Calculated properties

Crystal, Space group, Case, Functional, Remark, Result
amorphous InGaZnO_x (In/Ga/Zn molar ratio 2/1/2), -, "O atom (neighbours Zn at 2.05 Å (which has 4 O), In at 2.08 Å (4 O), In at 2.10 Å (6 O), In at 2.17 Å (5 O); 2.25 Å from the defect) at an O vacancy (charge +2; the missing O was bonded to 1 In and 3 Zn; nearest metals Zn at 1.9 Å, Zn at 2.4 Å, Zn at 2.4 Å, In at 2.6 Å and Zn at 3.1 Å)", HSE06 ΔSCF on r²SCAN geometries, "not checked against measurements; a learned potential made the glass; without the cell's charged background, about 0.2 eV higher per unit of positive charge", core-electron binding energy shift ΔCEBE of O 1s from the O mean in the defect-free film 0.62 eV
amorphous InGaZnO_x (In/Ga/Zn molar ratio 3/1/2), -, "O atom (neighbours Ga at 1.82 Å (which has 4 O), Zn at 2.00 Å (3 O), In at 2.11 Å (5 O), Zn at 2.24 Å (6 O); 2.41 Å from the defect) at an O vacancy holding one H (charge -1; as H on metal; the missing O was bonded to 1 In and 2 Zn; nearest metals Zn at 1.8 Å, In at 1.9 Å, Zn at 1.9 Å, In at 3.1 Å and Ga at 3.5 Å)", r²SCAN ΔSCF, "not checked against measurements; a learned potential made the glass; it may ionize in a larger cell; metals trap two of the electrons, and in HSE06 such forms are almost never as stable as charge +1; without the cell's charged background, about 0.2 eV higher per unit of positive charge", core-electron binding energy shift ΔCEBE of O 1s from the O mean in the defect-free film -0.16 eV
amorphous InGaZnO_x (In/Ga/Zn molar ratio 2/1/3), -, "O atom (neighbours Zn at 1.93 Å (which has 4 O), Zn at 2.01 Å (3 O), Zn at 2.07 Å (4 O), In at 2.21 Å (6 O); 3.2 Å from the defect) at interstitial H (charge -1; as H on metal; nearest metals Zn at 1.7 Å, Zn at 1.9 Å, Zn at 2.5 Å, Zn at 2.8 Å and Zn at 3.1 Å)", r²SCAN ΔSCF, "not checked against measurements; a learned potential made the glass; usually not the lowest form at this charge; includes a lasting rearrangement of the glass; without the cell's charged background, about 0.2 eV higher per unit of positive charge", core-electron binding energy shift ΔCEBE of O 1s from the O mean in the defect-free film -0.10 eV
diamond (carbon), -, "Be–O complex (BeC–OC), charge 0, atom: O with 3 C at 1.59 to 1.60 Å and 1 Be at 1.68 Å, part of the defect", PBEsol ΔSCF on r²SCAN geometries, such values missed their lab check; one k-point can split like atoms by about 0.3 eV, ΔEB(O 1s) relative to O_i (q = 0) 2.93 eV
adsorbate-free Pt (111) facet, -, "O atom (bonded to H, and to 2 Pt of the surface) of intact adsorbed OH, 0.94 nm⁻² coverage", RPBE ΔSCF on r²SCAN+rVV10 geometries, not checked against measurements, EB(O 1s) + Φ(adsorbate-free surface) − EB(O 1s of O bonded to 2 H in gas-phase H2O) -3.87 eV
sapphire (alumina), -, "C atom occupying an O lattice site (CO), charge +4, atom: O with 1 C at 1.32 Å and 2 Al at 1.96 to 1.99 Å, 1.3 Å from the defect", r²SCAN ΔSCF, "such values missed their lab check; metastable, as the same atoms form a lower defect", O 1s BE shift vs. pristine crystal 4.53 eV; initial-state contribution to the O 1s core-level shift relative to the perfect crystal 4.93 eV; final-state contribution to the O 1s core-level shift relative to the perfect crystal -0.40 eV
amorphous In-Ga-Zn oxide (In:Ga:Zn = 1:1:2), -, "O atom (of a hydroxyl; neighbours Zn at 2.04 Å (which has 5 O), Ga at 2.10 Å (5 O), Zn at 2.15 Å (5 O); H at 0.973 Å; 0.97 Å from the defect) at interstitial H (charge -1; as a hydroxyl; nearest metals Zn at 2.5 Å, Ga at 2.5 Å, Zn at 2.6 Å, Ga at 2.7 Å and Zn at 2.8 Å)", HSE06 ΔSCF on r²SCAN geometries, "a learned potential made the glass; metals trap two of the electrons, and in HSE06 such forms are almost never as stable as charge +1; includes a lasting rearrangement of the glass; without the cell's charged background, about 0.2 eV higher per unit of positive charge", core-electron binding energy shift ΔCEBE of O 1s from the O mean in the defect-free film 0.59 eV
amorphous In-Ga-Zn oxide (In:Ga:Zn = 1:4:1), -, "O atom (neighbours Ga at 1.96 Å (which has 4 O), Ga at 1.96 Å (4 O), In at 2.19 Å (5 O), Zn at 2.21 Å (5 O); 3.25 Å from the defect) at interstitial H (charge -1; as H on metal; nearest metals In at 1.8 Å, In at 3.0 Å, Ga at 3.1 Å, Ga at 3.2 Å and Ga at 3.2 Å)", HSE06 ΔSCF on r²SCAN geometries, "not checked against measurements; a learned potential made the glass; usually not the lowest form at this charge; includes a lasting rearrangement of the glass; without the cell's charged background, about 0.2 eV higher per unit of positive charge", core-electron binding energy shift ΔCEBE of O 1s from the O mean in the defect-free film 0.20 eV
monoclinic HfO2(010) sandwiched between W(110) electrodes with 5.6 additional O atoms/nm², -, "O atom (bonded to 2 W at 2.08 to 2.23 Å, 1 Hf at 2.17 Å and 1 La at 2.79 Å; bonded to the added La; 1.7 Å into the monoclinic HfO2(010) from the electrode's outer plane) at La on Hf's site (2.7 Å into the monoclinic HfO2(010) from the electrode's outer plane) in a stack", LAK ΔSCF on r²SCAN geometries, atoms' shifts narrowly missed their lab check; one small model of the interface; includes a wider rearrangement of the stack; atoms move off their sites; the shift's zero is unsure by a few tenths of an eV, O 1s core-level binding-energy shift ΔEB from the mean peak position 3 to 5.5 Å from the metal in monoclinic HfO2(010) with the defect absent -0.78 eV
amorphous InGaZnO_x (In/Ga/Zn molar ratio 3/2/1), -, "O atom (neighbours Ga at 1.88 Å (which has 4 O), Ga at 1.88 Å (4 O), Ga at 2.05 Å (5 O)), undefected host, quenched structure no. 3", HSE06 ΔSCF on r²SCAN geometries, not checked against measurements; a learned potential made the glass, core-electron binding energy shift ΔCEBE of O 1s from the O mean in the defect-free film 0.40 eV
amorphous HfO2/amorphous InGa3Zn2O8 heterostructure, -, "O atom (bonded to 1 Zn at 2.02 Å, 1 Ga at 2.13 Å and 2 In at 2.14 to 2.25 Å; 5.0 Å from the defect's centre; 2.4 Å into the amorphous InGa3Zn2O8 from the interface) at an O vacancy (charge 0; 2.0 Å into the amorphous HfO2 from the interface) in a stack", HSE06 ΔSCF, atoms' shifts narrowly missed their lab check; one small model of the interface; this charge may be bound only by the small cell, "ΔBE (O 1s, same atom, with defect minus without) -0.13 eV"
bare In0.5Ga0.5As(110) surface, -, "O atom (bonded to O, and to As of the surface) of intact adsorbed O2, 0.69 nm⁻² coverage", HSE06 ΔSCF on r²SCAN+rVV10 geometries, "not checked against measurements; the alloy is an ordered stand-in; a bond of the surface opens; less sure, as electrons probably drifted into a level that the hole pulls down", oxygen 1s core-electron binding energy shift (ΔCEBE) from O bonded to 2 H in gaseous H2O -3.31 eV
non-crystalline In-Zn oxide of metal composition In:Zn = 1:5, -, "O atom (of a hydroxyl; neighbours Zn at 2.04 Å (which has 4 O), Zn at 2.06 Å (4 O), In at 2.47 Å (6 O); H at 0.989 Å; 0.99 Å from the defect) at interstitial H (charge +1; as a hydroxyl; nearest metals Zn at 2.4 Å, Zn at 2.4 Å, Zn at 2.5 Å, In at 2.7 Å and Zn at 2.7 Å)", LAK ΔSCF on r²SCAN geometries, "a learned potential made the glass; without the cell's charged background, about 0.2 eV higher per unit of positive charge", core-electron binding energy shift ΔCEBE of O 1s from the O mean in the defect-free film 1.31 eV
non-crystalline Ga-Zn oxide of metal composition Ga:Zn = 1:1, -, "O atom (neighbours Ga at 1.83 Å (which has 4 O), Ga at 1.93 Å (4 O), Ga at 1.97 Å (4 O); 2.11 Å from the defect) at an O vacancy (charge +2; the missing O was bonded to 2 Ga and 1 Zn; nearest metals Ga at 1.8 Å, Zn at 2.5 Å, Ga at 2.6 Å, Ga at 2.7 Å and Ga at 3.4 Å)", LAK ΔSCF on r²SCAN geometries, "not checked against measurements; a learned potential made the glass; includes a lasting rearrangement of the glass; without the cell's charged background, about 0.2 eV higher per unit of positive charge", core-electron binding energy shift ΔCEBE of O 1s from the O mean in the defect-free film 1.27 eV
tetragonal HfSiO4 (hafnium silicate), "I41/amd, No. 141", "B–H complex (B_Si–H_i), charge 0, atom: O with 1 H at 0.97 Å, 2 Hf at 2.10 to 2.21 Å and 1 B at 2.26 Å, 1.0 Å from the defect", HSE06 ΔSCF on r²SCAN geometries, such values missed their lab check, O 1s BE shift vs. pristine crystal 0.38 eV
clean m-HfO2(-111), -, "O atom (in C12H10Co2O6; bonded to C; one of 3 alike) of reacted dicobalt hexacarbonyl tert-butylacetylene (rearranged), 0.76 nm⁻² coverage", HSE06 ΔSCF on r²SCAN+rVV10 geometries, "not checked against measurements; other products may be lower; less sure, as electrons probably drifted into a level that the hole pulls down", core-level O 1s binding-energy shift (relative to O bonded to C in gaseous CCTBA) 0.11 eV
ordered Hf0.5Zr0.5O2, "Pc, No. 7", "Ti–H complex (Ti_Hf–H_i), polar orthorhombic phase, Hf and Zr in alternate (001) planes, charge +1, atom: O with 1 H at 0.97 Å, 1 Ti at 2.12 Å, 1 Hf at 2.29 Å and 1 Zr at 2.39 Å, 1.0 Å from the defect", HSE06 ΔSCF on r²SCAN geometries, such values missed their lab check, ΔEB(O 1s) relative to the same site in the perfect lattice 2.29 eV; O 1s XPS chemical shift vs. the mean of all oxygen sites in the defect-free crystal 2.05 eV
glassy InGaZnO4, -, O atom (of those within 4 Å) whose 1s level changes most at an O vacancy holding one H (charge -1; with two electrons trapped on metals), LAK ΔSCF on r²SCAN geometries, "not checked against measurements; a learned potential made the glass; without the cell's charged background, about 0.2 eV higher per unit of positive charge; most sites may ionize in a larger cell; some sites aren't minima in HSE06; some sites include a lasting rearrangement of the glass; most sites are probably less stable than at charge +1", "O 1s BE shift vs. the defect-free film's O mean (average of 66 sites) -0.40 eV; O 1s core-level binding energy shift relative to the O average in the defect-free film (minimum over 66 sites) -1.32 eV; O 1s core-level binding energy shift relative to the O average in the defect-free film (maximum over 66 sites) 0.90 eV; mean core-level binding-energy shift ΔEB of O 1s (6 sites bonded to 2 Ga and 1 Zn, zero at the O average of the defect-free film) -0.22 eV; mean core-level binding-energy shift ΔEB of O 1s (5 sites bonded to 1 Ga and 2 Zn, zero at the O average of the defect-free film) -0.63 eV; mean core-level binding-energy shift ΔEB of O 1s (9 sites bonded to 2 In and 1 Ga, zero at the O average of the defect-free film) -0.28 eV"
nitrided SiO2 film on the polar 4H-SiC surfaces, -, O atom (bonded to 2 Si at 1.60 to 1.69 Å with an angle of 115°; 2.3 Å from the defect's centre; 2.8 Å into the amorphous SiO2 from the interface at the Si face (0001) of 4H-SiC) at interstitial H (charge -1; 3.1 Å into the amorphous SiO2 from the interface at the Si face (0001) of 4H-SiC) in a stack, r²SCAN ΔSCF on HSE06 geometries, atoms' shifts narrowly missed their lab check; one small model of the interface, "O 1s BE shift (reference: mean peak position inside the amorphous SiO2, defect absent) -2.17 eV"
amorphous In-Ga oxide (In:Ga = 2:1), -, "O atom (neighbours Ga at 1.86 Å (which has 4 O), In at 2.12 Å (6 O), In at 2.14 Å (5 O); 2.58 Å from the defect) at interstitial H (charge -1; as H on metal; nearest metals In at 1.8 Å, In at 1.8 Å, Ga at 3.0 Å, Ga at 3.1 Å and In at 3.3 Å)", LAK ΔSCF on r²SCAN geometries, "not checked against measurements; a learned potential made the glass; usually not the lowest form at this charge; without the cell's charged background, about 0.2 eV higher per unit of positive charge", core-electron binding energy shift ΔCEBE of O 1s from the O mean in the defect-free film -0.69 eV
bare C54-phase TiSi2(001), -, "O atom (bonded to C and Ti; one of 2 alike) of intact adsorbed Ti(OiPr)4, 0.64 nm⁻² coverage", PBEsol ΔSCF on r²SCAN+rVV10 geometries, "not checked against measurements; the thin slab distorts; the surface is metastable, as it has a lower form", "core-level O 1s binding-energy shift (relative to O bonded to C and Ti in gaseous Ti(OiPr)4, after adding the adsorbate-free surface's work function) -1.64 eV"
monoclinic zirconia, -, "Ga–Ga complex (GaZr–GaZr), charge 0, atom: O with 1 O at 1.50 Å, 1 Ga at 1.91 Å and 1 Zr at 2.78 Å, 1.9 Å from the defect", HSE06 ΔSCF on r²SCAN geometries, such values missed their lab check, ΔEB(O 1s) relative to the same site in the perfect lattice 2.45 eV; O 1s XPS chemical shift vs. the mean of all oxygen sites in the defect-free crystal 2.20 eV
β-gallium oxide, "C2/m, No. 12", "In–Si complex (InGa–SiGa), charge +1, on the Ga site with 6 O at 1.94 to 2.07 Å and the Ga site with 4 O at 1.84 to 1.87 Å, atom: O with 1 Si at 1.64 Å, 1 Ga at 1.88 Å and 1 In at 2.16 Å, 1.6 Å from the defect", r²SCAN ΔSCF, such values missed their lab check, ΔEB(O 1s) relative to the same site in the perfect lattice 1.16 eV; O 1s XPS chemical shift vs. the mean of all oxygen sites in the defect-free crystal 1.28 eV; initial-state contribution to the O 1s core-level shift relative to the same site in the perfect crystal 0.86 eV; core-hole screening component of the oxygen 1s XPS chemical shift vs. the same crystallographic site in the defect-free crystal 0.30 eV
non-crystalline Ga-Zn oxide of metal composition Ga:Zn = 1:5, -, "O atom (neighbours Zn at 1.94 Å (which has 4 O), Zn at 1.97 Å (5 O), Zn at 1.99 Å (4 O), Zn at 2.06 Å (4 O)), undefected host, quenched structure no. 6", HSE06 ΔSCF on r²SCAN geometries, not checked against measurements; a learned potential made the glass, core-electron binding energy shift ΔCEBE of O 1s from the O mean in the defect-free film 0.04 eV
amorphous In-Ga-Zn oxide (In:Ga:Zn = 3:1:1), -, "O atom (neighbours Ga at 1.97 Å (which has 5 O), In at 2.13 Å (6 O), In at 2.13 Å (6 O), In at 2.60 Å (5 O); 2.71 Å from the defect) at an O vacancy holding two H (charge 0; as two H on metals; the missing O was bonded to 4 In; nearest metals In at 2.1 Å, In at 2.2 Å, In at 2.4 Å, In at 2.6 Å and In at 3.8 Å)", LAK ΔSCF on r²SCAN geometries, not checked against measurements; a learned potential made the glass; the structure isn't a minimum in HSE06, core-electron binding energy shift ΔCEBE of O 1s from the O mean in the defect-free film -0.43 eV
adsorbate-free Ru (0001) facet, -, "O atom (bonded to C and Hf, and to Ru of the surface; one of 3 alike) of intact adsorbed Hf(OEt)4, 0.63 nm⁻² coverage", PBEsol ΔSCF on r²SCAN+rVV10 geometries, not checked against measurements, "core-level O 1s binding-energy shift (relative to O bonded to C and Hf in gaseous Hf(OEt)4, a mean over 4 such atoms, after adding the adsorbate-free surface's work function) -0.44 eV"
orthorhombic Hf0.5Zr0.5O2(100) on amorphous SiO2, -, O atom (bonded to 1 Si at 1.59 Å and 1 Hf at 2.03 Å with an angle of 100°; 4.5 Å from the defect's centre; 0.8 Å into the amorphous SiO2 from the interface) at an O vacancy (charge 0; 0.4 Å into the orthorhombic Hf0.5Zr0.5O2 from the interface) in a stack, r²SCAN ΔSCF on HSE06 geometries, atoms' shifts narrowly missed their lab check; one small model of the interface; the alloy is an ordered stand-in; includes this model's interface dipole, oxygen 1s binding-energy shift relative to the mean line inside defect-free orthorhombic Hf0.5Zr0.5O2 -0.29 eV
HfO2/SiO2 on Si0.75Ge0.25(001) pseudomorphically strained to Si, -, O atom (bonded to 2 Si at 1.66 Å with an angle of 165°; 3.2 Å from the defect's centre; 2.8 Å into the amorphous SiO2 from the SiO2/HfO2 interface nearest the channel's lower face) at a Si dangling bond (backed by two Ge and one Si) with added F (charge 0; at the Si0.75Ge0.25/SiO2 interface at the channel's lower face) in a stack, r²SCAN ΔSCF on HSE06 geometries, atoms' shifts narrowly missed their lab check; one small model of the interface; the alloy is an ordered stand-in, "ΔBE (O 1s, same atom, with defect minus without) -0.04 eV"
zincite (zinc oxide), -, "Al–Cu complex (AlZn–CuZn), charge 0, atom: O with 1 Al at 1.75 Å and 2 Zn at 1.96 to 1.97 Å, 1.7 Å from the defect", r²SCAN ΔSCF, such values missed their lab check, O 1s BE shift vs. pristine crystal -0.10 eV; initial-state contribution to the O 1s core-level shift relative to the perfect crystal -0.35 eV; final-state contribution to the O 1s core-level shift relative to the perfect crystal 0.25 eV
B1 magnesium oxide, -, "Na–Ti complex (NaMg–TiMg), charge +1, atom: O with 1 Ti at 1.93 Å, 4 Mg at 2.06 to 2.31 Å and 1 Na at 2.24 Å, 1.9 Å from the defect", HSE06 ΔSCF on r²SCAN geometries, such values missed their lab check, O 1s BE shift vs. pristine crystal 0.85 eV
"AlN(10-10), with one NH2 on each top Al and one H on each top N", -, "O atom (in C5H7O2, which has no bond to the surface; bonded to C; accepting 3 H bonds from N; one of 2 alike) of reacted acetylacetone (enol) (split into C5H7O2 (with no bond to the surface) and H (on N)), coverage 1.08 per nm²", r²SCAN ΔSCF on r²SCAN+rVV10 geometries, not checked against measurements; other products may be lower, O 1s core-electron binding energy (CEBE) shift referenced to O attached to C in an isolated Hacac molecule -2.29 eV; initial-state part of the O 1s shift (relative to O bonded to C in gaseous Hacac) -0.93 eV; screening contribution to the O 1s CLS vs. O bonded to C in gas-phase acacH -1.36 eV
non-crystalline In-Zn oxide of metal composition In:Zn = 2:1, -, "O atom (neighbours Zn at 1.96 Å (which has 4 O), Zn at 2.00 Å (5 O), In at 2.14 Å (4 O), In at 2.42 Å (6 O)), undefected host, quenched structure no. 7", HSE06 ΔSCF on r²SCAN geometries, not checked against measurements; a learned potential made the glass, core-electron binding energy shift ΔCEBE of O 1s from the O mean in the defect-free film 0.00 eV